{"formula": "pair of neutral Be and Mn atoms in vacuum", "case": "lowest electronic state found, spin-unrestricted", "xc": "scalar-relativistic r2SCAN", "Nα − Nβ at R = 0.1 Å": 1, "Nα − Nβ at R = 0.125 Å": 1, "Nα − Nβ at R = 0.15 Å": 1, "Nα − Nβ at R = 0.2 Å": 1, "Nα − Nβ at R = 0.25 Å": 1, "Nα − Nβ at R = 0.3 Å": 1}